DFT results

Bi4S2Sb2Te7, 2D form | HSE06@PBE | E_vac − E_VBM: 5.41 eV